Relaxed structures from a DFT study of an O vacancy near the interface of orthorhombic Hf0.5Zr0.5O2(100) on amorphous Al2O3

They can include metastable forms and reference structures, such as a clean host or a free molecule. Learned potentials proposed many of the starting structures, and made any amorphous part.

A periodic cell (Al108Hf50O361Zr50, charge +2), relaxed in HSE06:
569
Lattice="11.3553 11.343 0 -11.2586 11.343 0 0 0 24.4208" pbc="T T T"
O -4.099 15.337 0.011
O -7.683 8.168 0.136
O 3.621 8.161 0.123
O -3.745 8.619 0.092
O 7.562 8.917 0.052
O 4.541 10.719 0.12
O -6.809 10.787 0.097
O 6.364 12.781 0.096
O -5.037 12.984 0.06
O 7.135 15.262 0.082
O -2.627 17.536 0.122
O 1.365 3.378 0.154
O -2.685 6.058 0.174
O 1.452 14.696 0.154
O 4.745 15.803 0.246
O -6.486 15.913 0.22
O -1.224 10.04 0.399
O -1.117 21.346 0.432
O -0.177 6.423 0.505
O -9.471 10.972 0.523
O 1.823 10.967 0.51
O 9.048 13.51 0.5
O -2.199 13.563 0.548
O -0.114 17.758 0.488
Zr -4.885 11.153 0.931
Zr 4.155 6.393 1.08
Zr -9.322 12.989 1.133
Zr 1.97 12.95 1.135
Zr -2.368 15.622 1.136
Zr 4.206 17.722 1.069
Zr -2.431 4.219 1.159
Zr -0.213 8.273 1.217
Zr 6.31 11.116 1.279
Zr -0.093 19.559 1.301
Hf 1.088 5.056 1.417
Hf 1.15 16.375 1.403
Hf -3.741 7.189 1.508
Hf -8.014 9.739 1.479
Hf 3.205 9.716 1.472
Hf -5.694 14.414 1.454
Hf 5.58 14.364 1.469
Hf -3.686 18.617 1.509
Hf -1.38 11.952 1.555
Hf 9.955 11.965 1.579
O 3.852 13.121 1.782
O -7.457 13.213 1.779
O 8.178 10.992 1.941
O -3.154 10.966 1.951
O -0.65 4.044 2.074
O 1.524 8.598 2.067
O -0.599 15.431 2.089
O 1.632 19.993 2.1
O -5.375 6.17 2.237
O 5.957 6.253 2.247
O -1.854 7.906 2.42
O -1.815 19.313 2.417
O 0.446 1.154 2.495
O 2.806 5.658 2.519
O -6.189 10.242 2.472
O 0.468 12.493 2.487
O -3.928 14.798 2.542
O 2.835 17.002 2.53
O 4.994 10.232 2.56
O 7.346 14.72 2.57
O -7.42 8.008 2.742
O 3.846 8.011 2.748
O -5.191 12.606 2.692
O 1.642 3.413 2.78
O -2.941 5.645 2.803
O 6.071 12.54 2.777
O 1.688 14.745 2.78
O -2.887 17.072 2.76
O -0.765 10.301 2.89
O -0.707 21.679 2.913
O 7.072 8.651 3.039
O 0.416 17.865 3.028
O 0.383 6.414 3.086
O -4.198 8.54 3.094
O -8.63 10.981 3.112
O 2.613 10.967 3.119
O -1.848 13.122 3.221
O 9.463 13.136 3.214
O -6.36 15.343 3.188
O 4.92 15.284 3.184
Zr -2.52 9.654 3.711
Zr 8.823 9.67 3.748
Zr -6.885 11.993 3.733
Zr -0.139 2.903 3.788
Zr 2.102 7.43 3.8
Zr 4.329 11.974 3.823
Zr -0.106 14.237 3.779
Zr 2.189 18.799 3.8
Zr -4.718 5.127 3.869
Zr -4.646 16.49 3.854
Hf 3.092 4.094 4.114
Hf -1.42 6.368 4.079
Hf 5.326 8.63 4.129
Hf -5.955 8.661 4.098
Hf -10.473 10.91 4.112
Hf 0.782 10.904 4.121
Hf -3.681 13.198 4.077
Hf 7.639 13.199 4.119
Hf 3.12 15.453 4.122
Hf -1.359 17.717 4.081
O -3.565 11.13 4.626
O 7.74 11.135 4.63
O -8.044 13.383 4.625
O 3.225 13.399 4.642
O -1.278 4.343 4.672
O -5.839 6.623 4.706
O 5.472 6.624 4.714
O 0.966 8.874 4.66
O -1.233 15.699 4.654
O 1.025 20.224 4.662
O 0.164 1.29 5.129
O 2.428 5.83 5.119
O -2.077 8.108 5.086
O -6.597 10.406 5.119
O 0.204 12.643 5.135
O 2.467 17.19 5.121
O -2.028 19.448 5.08
O 4.694 10.385 5.153
O -4.307 14.893 5.168
O 6.994 14.884 5.192
O 1.335 3.553 5.406
O -3.197 5.834 5.381
O -7.726 8.135 5.386
O 3.57 8.121 5.396
O 5.859 12.642 5.401
O -5.429 12.652 5.373
O 1.371 14.909 5.408
O -3.144 17.183 5.367
O -0.912 10.377 5.464
O -0.867 21.712 5.459
O -0.159 6.584 5.8
O -4.655 8.876 5.795
O 6.661 8.871 5.781
O -9.189 11.109 5.832
O 2.126 11.121 5.823
O -2.406 13.388 5.828
O 8.907 13.383 5.829
O -6.894 15.652 5.832
O 4.415 15.659 5.822
O -0.106 17.929 5.788
Zr -2.549 4.098 6.426
Zr 4.232 6.362 6.423
Zr -0.296 8.634 6.416
Zr -4.788 10.913 6.398
Zr 6.517 10.908 6.416
Zr -9.292 13.141 6.414
Zr 1.989 13.148 6.43
Zr -2.505 15.434 6.416
Zr 4.29 17.718 6.416
Zr -0.232 19.981 6.418
Hf 0.968 5.149 6.727
Hf -3.534 7.428 6.718
Hf -1.282 11.967 6.739
Hf 10.045 11.964 6.739
Hf -5.756 14.226 6.748
Hf 1.018 16.499 6.734
Hf -3.485 18.766 6.724
Hf -8.033 9.709 6.753
Hf 3.256 9.704 6.762
Hf 5.544 14.229 6.76
O -0.718 3.999 7.307
O -5.22 6.277 7.258
O 6.088 6.28 7.256
O 1.534 8.61 7.309
O -2.991 10.843 7.323
O 8.323 10.843 7.318
O -7.466 13.076 7.306
O 3.827 13.086 7.31
O -0.674 15.348 7.304
O 1.595 19.952 7.306
O 0.473 1.12 7.734
O 2.734 5.676 7.705
O 0.505 12.464 7.736
O 2.789 17.021 7.705
O -1.776 7.96 7.763
O -6.244 10.217 7.797
O 5.056 10.211 7.801
O -3.991 14.771 7.752
O 7.318 14.764 7.758
O -1.723 19.305 7.757
O -2.85 5.68 7.988
O -7.399 7.968 8.007
O 3.898 7.963 8.007
O -0.666 10.213 8.05
O -5.11 12.51 8.044
O 6.191 12.505 8.046
O -2.803 17.028 7.985
O -0.606 21.557 8.044
O 1.618 3.4 8.056
O 1.659 14.748 8.061
O 0.388 6.309 8.444
O 7.178 8.535 8.441
O 0.439 17.659 8.443
O -4.129 8.528 8.451
O -8.601 10.822 8.501
O 2.694 10.828 8.497
O -1.848 13.132 8.485
O 9.468 13.126 8.48
O -6.349 15.341 8.482
O 4.956 15.344 8.486
Zr -4.669 5.168 9.018
Zr 2.125 7.388 9.015
Zr -4.622 16.506 9.016
Zr 2.186 18.733 9.015
Zr -0.185 2.869 9.057
Zr -2.458 9.718 9.095
Zr 8.856 9.718 9.089
Zr -6.857 11.929 9.059
Zr 4.441 11.932 9.057
Zr -0.146 14.216 9.06
Hf -10.465 10.818 9.307
Hf 0.829 10.819 9.309
Hf 3.113 4.002 9.374
Hf -1.411 6.397 9.359
Hf -5.907 8.581 9.415
Hf 5.395 8.576 9.406
Hf -3.643 13.197 9.429
Hf 7.668 13.199 9.421
Hf 3.159 15.35 9.379
Hf -1.362 17.737 9.358
O -5.915 6.543 9.833
O 5.388 6.539 9.823
O 0.948 8.817 9.929
O -8.048 13.313 9.948
O 1.004 20.158 9.928
O -1.217 4.375 9.999
O -3.577 11.18 9.988
O 7.731 11.178 9.976
O 3.257 13.319 9.954
O -1.171 15.719 10.001
O 2.461 5.735 10.237
O 2.511 17.084 10.241
O 0.211 1.197 10.3
O 0.255 12.547 10.299
O -4.216 14.941 10.341
O 7.095 14.942 10.334
O -1.996 8.123 10.419
O -1.944 19.464 10.414
O -3.228 5.894 10.546
O -6.55 10.339 10.514
O 4.75 10.336 10.501
O -3.178 17.232 10.544
O -0.99 10.442 10.644
O 10.324 10.436 10.636
O 1.32 3.482 10.723
O -7.765 8.066 10.668
O 3.536 8.061 10.657
O -5.507 12.696 10.73
O 5.796 12.697 10.715
O 1.366 14.831 10.729
O -4.507 8.909 11.008
O 6.798 8.903 10.994
O -0.173 6.62 11.172
O -9.186 10.931 11.197
O 2.114 10.935 11.187
O -2.357 13.374 11.17
O 8.952 13.374 11.158
O -6.886 15.581 11.224
O 4.421 15.586 11.227
O -0.124 17.963 11.178
Zr -9.381 12.906 11.538
Zr 1.917 12.908 11.539
Zr 4.102 6.278 11.634
Zr 4.157 17.627 11.643
Zr -2.68 4.165 11.652
Zr -0.244 8.761 11.656
Zr -4.786 10.868 11.715
Zr 6.517 10.864 11.693
Zr -2.631 15.507 11.66
Zr -0.186 20.105 11.653
Hf 0.798 5.058 11.887
Hf 0.85 16.404 11.899
Hf -3.425 7.423 11.967
Hf -3.374 18.764 11.956
Hf -7.909 9.544 12.121
Hf 3.382 9.541 12.103
Hf -1.255 11.958 12.191
Hf 10.058 11.96 12.174
Hf -5.934 14.081 12.237
Hf 5.363 14.074 12.23
O 5.909 6.847 12.322
O -5.401 6.856 12.341
O -0.854 4.131 12.652
O 2.355 5.921 12.732
O -2.868 10.685 12.725
O 8.441 10.688 12.699
O -0.806 15.477 12.66
O 2.407 17.277 12.736
O 1.503 8.538 12.784
O -7.845 13.327 12.77
O 3.453 13.328 12.772
O 1.56 19.89 12.794
O 0.384 1.647 12.93
O 0.426 12.994 12.935
O -4.159 14.735 12.969
O 7.142 14.728 12.951
O -2.993 5.711 13.095
O -1.627 8.09 13.133
O -0.189 10.358 13.118
O -2.938 17.06 13.098
O -1.574 19.439 13.131
O -0.141 21.702 13.119
O -6.095 9.798 13.187
O 5.198 9.791 13.159
O -5.145 12.264 13.23
O 6.149 12.254 13.202
O -7.49 7.715 13.438
O 3.811 7.703 13.412
O -3.912 8.251 13.845
O 7.392 8.263 13.821
O -1.887 1.984 13.899
Al -0.348 2.989 13.941
O 1.364 3.868 13.921
Al -5.678 7.81 13.895
Al 5.626 7.814 13.854
O -8.429 10.447 13.907
O 2.862 10.445 13.886
O -1.84 13.33 13.918
O 1.408 15.224 13.921
Al 2.104 7.164 14.039
Al -0.301 14.336 13.952
Al -2.634 9.511 14.095
Al 8.681 9.515 14.064
O 4.453 15.148 14.14
O -6.846 15.156 14.13
Al 2.16 18.513 14.052
Al 2.892 2.911 14.197
Al 1.196 9.918 14.199
Al 2.93 14.252 14.2
Al 1.255 21.265 14.194
Al -3.353 14.079 14.374
Al 7.957 14.079 14.351
O 0.312 6.376 14.46
O 0.363 17.727 14.469
Al -3.633 5.761 14.739
Al -1.127 7.359 14.743
Al -3.578 17.099 14.741
Al -1.075 18.712 14.741
O -5.385 6.092 14.791
O 5.93 6.097 14.782
Al 6.449 11.673 14.826
Al -4.853 11.681 14.86
Al 4.204 9.945 14.983
Al -7.086 9.95 15.013
Al 4.478 5.186 15.194
O 7.786 10.559 15.249
Al 4.522 16.521 15.204
O 1.574 8.424 15.282
O -3.522 10.56 15.283
O 1.627 19.776 15.295
O -3.243 4.153 15.402
Al 0.957 4.968 15.397
O 2.756 5.816 15.361
O 5.264 8.527 15.444
O -1.278 9.054 15.411
O -3.186 15.499 15.425
Al 1.01 16.318 15.407
O 2.806 17.166 15.365
O -1.227 20.409 15.412
O -6.029 8.531 15.496
O -4.268 13.168 15.522
O 7.038 13.156 15.483
O -0.518 3.89 15.573
O -10.517 10.982 15.642
O 0.768 10.974 15.646
O -8.875 13.443 15.568
O 2.385 13.445 15.56
O -0.465 15.234 15.592
O -2.378 6.589 15.741
O -2.33 17.948 15.736
O -6.233 11.315 15.823
O 5.057 11.32 15.777
O -8.061 9.928 16.533
O 3.215 9.939 16.5
Al -9.56 12.234 16.509
Al 1.707 12.239 16.512
Al -1.957 4.031 16.627
Al -0.295 9.961 16.596
Al -0.223 21.307 16.587
Al -1.902 15.357 16.654
O 4.456 4.901 16.948
Al 6.144 8.144 16.92
Al 2.199 8.634 16.942
Al 8.245 10.308 16.93
Al -5.182 8.15 17
Al -3.092 10.309 16.978
O 4.497 16.235 16.957
Al 2.264 19.976 16.952
O -2.219 2.354 17.22
O 1.152 5.216 17.219
Al -3.935 13.342 17.218
Al 7.385 13.345 17.17
O 1.213 16.575 17.228
O -3.448 8.632 17.339
O 7.864 8.641 17.301
O -2.181 13.695 17.277
O -4.664 6.463 17.433
O 9.838 10.919 17.446
Al 4.33 11.007 17.444
O -4.603 17.813 17.409
Al 2.909 5.645 17.458
O -1.486 10.912 17.459
Al -6.953 10.985 17.506
Al 2.969 16.996 17.477
O 0.507 1.395 17.745
Al -2.762 6.876 17.687
O 7.402 11.65 17.742
Al -2.705 18.239 17.663
O 3.05 7.364 17.777
O 0.703 9.148 17.815
O 5.306 9.392 17.815
O -3.934 11.65 17.79
O 0.536 12.722 17.77
O 3.126 18.715 17.788
O 0.767 20.503 17.816
O -5.966 9.404 17.945
O -8.46 11.951 17.873
O 2.843 11.971 17.853
O 6.5 14.561 17.901
Al -5.314 16.216 17.909
Al 5.995 16.199 17.91
O -2.361 5.066 17.996
O -4.816 14.567 17.961
O -2.308 16.434 18.001
Al -1.164 1.247 18.102
Al -1.136 12.568 18.172
O -0.99 7.119 18.274
O -0.935 18.476 18.285
Al 0.195 5.81 18.602
Al 0.272 17.181 18.611
O -6.188 11.642 19.009
O 5.119 11.616 18.956
Al -9.609 12.395 19.185
Al 1.715 12.399 19.191
O 3.078 5.305 19.288
Al 0.037 8.308 19.311
O 3.141 16.666 19.306
Al 0.092 19.674 19.306
Al 4.898 9.126 19.449
Al 6.929 11.406 19.418
O 1.179 6.951 19.515
Al -4.371 11.434 19.498
O 1.254 18.332 19.512
Al -6.321 9.195 19.627
O -1.184 2 19.744
O -0.493 4.655 19.748
O -3.34 6.794 19.729
O -5.387 16.309 19.68
O 5.915 16.267 19.681
O -3.32 18.231 19.718
O 1.637 2.796 19.768
Al 3.003 7.184 19.759
O 3.168 9.163 19.8
O -1.088 13.398 19.777
O 1.722 14.144 19.776
O -0.411 16.024 19.752
Al 3.096 18.569 19.764
O 4.927 7.431 19.853
O -6.334 7.456 19.889
O -8.096 9.18 19.86
Al -2.216 16.449 19.927
Al -2.293 5.098 19.955
O -10.786 11.176 20.02
O 0.554 11.177 20.026
O -1.469 8.885 20.147
O 6.372 9.857 20.136
O -2.537 11.474 20.116
O -1.429 20.258 20.128
Al 3.012 3.848 20.244
O 8.69 11.415 20.196
Al 3.092 15.199 20.249
Al 6.293 6.487 20.344
O 6.785 12.935 20.339
O -6.827 14.172 20.323
O 4.493 14.158 20.346
O -3.135 15.015 20.308
Al 0.018 3.114 20.388
O -3.191 3.64 20.351
Al -5.009 6.447 20.355
O -4.923 10.001 20.376
Al 4.549 12.403 20.414
O -4.48 12.967 20.404
Al 0.114 14.491 20.411
Al -4.995 14.724 20.421
O 2.873 11.847 20.512
O -8.49 11.862 20.522
Al -6.811 12.414 20.451
Al 6.311 14.707 20.48
Al -1.066 10.578 20.677
Al 10.226 10.59 20.689
Al 8.585 13.235 20.655
Al -2.681 13.281 20.661
Al -9.254 10.224 20.765
Al 2.06 10.218 20.756
O 0.832 8.914 20.987
O 0.86 20.272 20.985
Al -2.405 7.676 21.14
Al -2.366 19.06 21.088
O -1.94 17.344 21.505
O -1.991 5.966 21.553
O 3.022 7.124 21.814
Al 6.218 10.076 21.815
O 3.058 18.501 21.832
O 2.467 4.253 21.937
O 5.167 11.524 21.947
O 2.567 15.596 21.948
O -3.568 8.69 22.035
O -6.267 11.63 21.981
O 0.154 2.689 22.106
O -4.891 6.227 22.09
O 7.769 9.027 22.089
Al -4.999 10.276 22.126
O 0.252 14.069 22.129
O -4.724 17.73 22.092
O -5.046 14.972 22.244
O 6.271 14.834 22.306
Al 0.263 8.079 22.412
O -8.54 10.073 22.443
O 2.837 10.067 22.413
O -1.027 10.53 22.429
O 8.727 13.284 22.44
O -2.552 13.414 22.435
O 0.519 17.635 22.436
Al 0.378 19.388 22.398
O 0.457 6.319 22.453
O 5.279 8.818 22.528
O 10.278 10.531 22.467
O -6.014 8.867 22.578
Al 2.111 5.856 22.66
Al 2.187 17.196 22.655
Al -7.716 8.531 22.825
Al 3.559 8.497 22.813
O -1.393 19.273 22.804
Al 1.734 2.937 22.899
O -1.445 7.95 22.906
Al 1.849 14.258 22.903
Al -4.71 7.754 23.118
Al 3.762 11.43 23.122
Al -7.631 11.469 23.11
Al 6.64 7.868 23.164
Al -1.198 17.307 23.246
Al -1.261 5.962 23.283
Al -4.033 13.906 23.316
Al -1.149 2.419 23.431
Al 9.104 9.427 23.441
Al -2.466 9.544 23.415
O -3.899 10.831 23.424
O -8.557 12.923 23.39
O 2.838 12.899 23.371
Al -1.084 13.798 23.444
Al 7.329 13.837 23.423
Al 6.095 16.306 23.425
Al -5.137 16.412 23.409
O -1.31 4.18 23.755
O 0.821 8.912 23.828
Al 0.225 10.644 23.822
O -1.237 15.57 23.758
O 0.846 20.207 23.849
Al 0.36 21.976 23.88
O -0.172 1.048 24.244
O -0.114 12.403 24.227
O -5.393 6.656 24.338
O 2.439 5.81 24.384
O 5.993 6.782 24.373
O 2.488 17.152 24.381
